Computed values

RPBE//r²SCAN+rVV10 gives the reaction Hf* + 4 F* + HI(g) → Hf vacancy + HfF3I(g) + HF(g) at a top Hf atom (originally bonded to 6 F) on HfF4(100) (1.52 nm² cell) (remark: r2SCAN+rVV10 missed its lab check on which materials etch) an overall reaction energy per atom removed of 1.15 eV.

PBEsol + Landauer transport predicts that the Σ73 (1 1 12)[1-10] symmetric tilt grain boundary in bcc Mo (remark: the same calculation in r2SCAN missed its lab check; may depend on the cell's size) has a specific resistance of 0.491 fΩ m², a mean electron reflection probability of 38.5 % and a Landauer conductance per area of 0.7839 ×10¹⁵ S/m².

PBEsol gives polar orthorhombic (Pca21) ZrO2 with Y on 6.25% of the cation sites, Ge on 3.12% of the cation sites and compensating vacancies on 1.56% of the O sites (stress-free, one quasi-random Zr29Y2GeO63 cell, uniform polarization reversal with oxygen crossing the cation planes, through Pbcm) (remark: the same calculation in r2SCAN+rVV10 missed its lab check; real films switch at far lower fields) an intrinsic coercive field from the path's steepest slope (forward) of 17.6 MV/cm and an intrinsic coercive field from the path's steepest slope (backward) of 15.9 MV/cm.

HSE06 on r²SCAN+rVV10 geometries predicts that antipolar orthorhombic (Pbca) ZrO₂ co-doped with 6.25 cat.% Y and 6.25 cat.% Nb (Zr₂₈Y₂Nb₂O₆₄ SQS supercell, one configuration, matched to the polar phase's (001) plane at -2% biaxial strain, own lowest-energy orientation) (remark: not checked against measurements) has a computed band gap (counting any defect levels) of 4.7 eV.

rev-vdW-DF2//r²SCAN+rVV10 gives the reaction O-H* + Ru(EtCp)2 → O-Ru(EtCp)* + EtCpH (Ru(EtCp)2 = bis(ethylcyclopentadienyl)ruthenium) at a full inhibitor layer of butanethiol (bound by BuSH + OH* → C4H9S* + H2O; 2.7 per nm²) on amorphous TiO₂ with 4.1 OH/nm² (in-plane cell area 1.46 nm²) (remark: not checked against measurements; one patch of a glass that a learned potential made) a reaction energy (from the separated reactants to the adsorbed products) of 0.83 eV.

B2GP-PLYP-D3(BJ)//ωB97X-D3(BJ) predicts that the gas-phase dissociation HfF2Cl → HfF2 + Cl (remark: not checked against measurements; the spin-orbit correction may lower a closed shell slightly too much) has a bond dissociation energy at 0 K of 5.10 eV.

HSE06-D3(BJ)//r²SCAN+rVV10 gives the reaction O-[C5H13O2Si]* + Hf(OtBu)4 → O-Hf(OtBu)3* + [C5H13O2Si]OtBu* (Hf(OtBu)4 = tetrakis(tert-butoxo)hafnium) at a full inhibitor layer of trimethoxy(propyl)silane (bound by Si(nPr)(OMe)3 + H* → SiC5H13O2* + CH4O; 2.5 per nm²) on amorphous HfO₂ with 6.7 OH/nm² (in-plane cell area 1.19 nm²) (remark: not checked against measurements; a higher saddle may lie on the way; an unconfirmed saddle; one patch of a glass that a learned potential made) a transition-state energy (relative to the separated reactants) of 2.45 eV.

transition-state theory on optB88-vdW//r²SCAN+rVV10 gives the reaction Mo(NtBu)2(NMe2)2 → Mo(NtBu)2(NMe2)* + NMe2* (Mo(NtBu)2(NMe2)2 = bis(tert-butylimido)bis(dimethylamido)molybdenum) at a full inhibitor layer of butanethiol (bound by BuSH → C4H9* + S* + ½ H2; 2.7 per nm²) on bare W(110) (1.48 nm² cell, gas at 10 Pa) (remark: not checked against measurements; an unconfirmed saddle; the inhibitors move aside, over an unknown barrier; with estimated vibrations) a Arrhenius activation energy of the reaction from the adsorbed state (250 °C) of 1.46 eV, a log10 of the rate constant of the reaction from the adsorbed state in s⁻¹ (250 °C) of -4.8, a log10 of the reverse rate constant in s⁻¹ (250 °C) of 5.2 and a log10 of the forward rate per site in s⁻¹, ignoring the reverse reaction (250 °C) of -10.6.